A neutral selenium vacancy (V_Se) in HgSeTeZn (Pmm2) (+0.5% biaxial strain in the (100) plane ({100} in the parent tetragonal cell), 32-atom supercell, referenced to the pure elements) was studied in SevenNet-0 (machine-learned potential), where its defect formation enthalpy ΔH_f equals 1.63 eV.
Within PBE+D3(BJ), a neutral carbon vacancy (V_C) in As2C2Te (P-3m1) (35-atom host supercell, chemical potentials taken from the elemental phases) is found to have a defect formation enthalpy ΔH_f of -1.37 eV.
A neutral As-on-In antisite (next to 1 As and 5 Br) in a sheet of Bi2In2As3Br3 (20-atom cell, from the pure elements) was studied in rVV10, where its defect formation enthalpy ΔH_f equals 1.27 eV.
A neutral aluminum vacancy (V_Al) in lanthanum aluminum oxide LaAlO3 (Imma) (40-atom host supercell, chemical potentials taken from the elemental phases) was studied in GGA-PBEsol, where its defect formation enthalpy ΔH_f equals 12.29 eV.
Within GGA-PBEsol, a neutral vanadium vacancy (Vac_V) in Ti-V-Pt compound Ti2VPt (Fm-3m) (32-atom host supercell, chemical potentials taken from the elemental phases) is found to have a defect formation enthalpy ΔH_f of 0.58 eV.
A neutral O interstitial in NaBi (P4/mmm) (32-atom cell, Bi-rich) was studied in MACE-MPA-0 (machine-learned potential), where its defect formation enthalpy ΔH_f equals -2.28 eV.
Within RPBE, a neutral carbon vacancy (V_C) (next to 3 Hf and 1 Si) in C2HfSi (R3m) (28-atom host supercell, chemical potentials taken from the elemental phases) (remark: doubtful: it includes the strain energy of another functional's geometry) is found to have a defect formation enthalpy ΔH_f of 1.21 eV.
A neutral germanium vacancy (V_Ge) in C3GeSi4 (Pmm2) (32-atom host supercell, chemical potentials taken from the elemental phases) was studied in GGA-PBEsol, where its defect formation enthalpy ΔH_f equals 0.38 eV.
The neutral oxygen interstitial (O_i) in wurtzite SZn (P6_3mc) (supercell size: 36 atoms, chemical potential limit: Zn-rich) was studied in SevenNet-l3i5 (machine-learned potential), where its defect formation enthalpy ΔH_f equals 0.30 eV.
Within MACE-MPA-0 (machine-learned potential), a neutral tellurium vacancy (V_Te) (site 2 of 3) in Hf4S2Se3Te3 (P3m1) (36-atom host supercell, chemical potentials taken from the elemental phases) (remark: doubtful: it includes the strain energy of another functional's geometry) is found to have a defect formation enthalpy ΔH_f of 2.01 eV.
Within WC, a neutral Si vacancy (next to 2 Si and 6 Zr) in ZrSi2 (Cmcm) (30-atom cell, Si-rich) (remark: doubtful: it includes the strain energy of another functional's geometry) is found to have a defect formation enthalpy ΔH_f of 1.48 eV.
The neutral copper interstitial (Cu_i) in alpha-GaGeTe (24-atom host supercell, chemical potentials taken from the elemental phases) was studied in PBE+D3 (remark: doubtful: it includes the strain energy of another functional's geometry), where its defect formation enthalpy ΔH_f equals 1.49 eV.
A neutral germanium vacancy (V_Ge) in tetragonal GeO2 (supercell size: 24 atoms, chemical potential limit: Ge-rich) was studied in PBE+D3(BJ) (remark: doubtful: it includes the strain energy of another functional's geometry), where its defect formation enthalpy ΔH_f equals 11.38 eV.
A neutral Mg vacancy (site 1 of 3) in Mg2ZnO3 (P-3m1) (48-atom cell, from the pure elements) was studied in r²SCAN, where its defect formation enthalpy ΔH_f equals 8.95 eV.
Within r²SCAN, a neutral manganese antisite on the cobalt site (Mn_Co) in Mn-Co-Ni compound MnCoNi6 (P4/mmm) (32-atom host supercell, chemical potentials taken from the elemental phases) (remark: doubtful: it includes the strain energy of another functional's geometry) is found to have a defect formation enthalpy ΔH_f of -1.11 eV.
A neutral Se vacancy (next to 3 Ge) in SnGeSeTe (Pm) (32-atom cell, from the pure elements) was studied in MACE-MPA-0 (machine-learned potential) (remark: doubtful: it includes the strain energy of another functional's geometry), where its defect formation enthalpy ΔH_f equals 1.95 eV.
A neutral magnesium interstitial (Mg_i) in magnesium chloride MgCl2 (P4_2/mnm) (Mg-rich chemical potentials, 24 atoms per supercell, biaxial ε_∥ = -1% in (001)) was studied in r²SCAN (remark: doubtful: it includes the strain energy of another functional's geometry), where its defect formation enthalpy ΔH_f equals 3.23 eV.
A neutral indium vacancy (V_In) (site 3 of 3) in indium gallium arsenide InGaAs2 (P3m1) (36-atom host supercell, chemical potentials taken from the elemental phases) was studied in GGA-PBEsol, where its defect formation enthalpy ΔH_f equals 2.74 eV.
A neutral sulfur vacancy (V_S) (next to 4 Mg and 2 Zn) in magnesium zinc sulfide Mg3Zn2S5 (I4/mmm) (50-atom host supercell, chemical potentials taken from the elemental phases) was studied in PET-MAD-S 1.6+D3(BJ) (machine-learned potential), where its defect formation enthalpy ΔH_f equals 3.24 eV.
Within PET-OMat-S (machine-learned potential), a neutral antimony antisite on the tellurium site (Sb_Te) (next to 3 Sb) in SbScSeTe2 (R3m) (biaxial ε_∥ = -1%, (0001) plane in the ordered lattice's basis, cell size 35 atoms, μ_i at pure-element values) is found to have a defect formation enthalpy ΔH_f of 0.09 eV.
A neutral germanium vacancy (V_Ge) in a sheet of Bi2GeTe4 (28-atom simulation cell, biaxially strained in-plane by +1%, relative to the pure elements) was studied in GGA-PBEsol, where its defect formation enthalpy ΔH_f equals 1.56 eV.
A neutral carbon antisite on the nitrogen site (C_N) in CNTaZr (P3m1) (36-atom host supercell, chemical potentials taken from the elemental phases) was studied in PET-MAD-S 1.6 (machine-learned potential), where its defect formation enthalpy ΔH_f equals 1.88 eV.
Within GGA-PBE, a neutral yttrium antisite on the nickel site (Y_Ni) (6-fold site) in CaCu5-type Ni5Y (supercell size: 36 atoms, chemical potential limit: Ni-rich) is found to have a defect formation enthalpy ΔH_f of 3.33 eV.
Within MACE-MPA-0 (machine-learned potential), a neutral carbon vacancy (V_C) in CHf3N3Zr (I4mm) (32-atom host supercell, chemical potentials taken from the elemental phases) is found to have a defect formation enthalpy ΔH_f of 2.23 eV.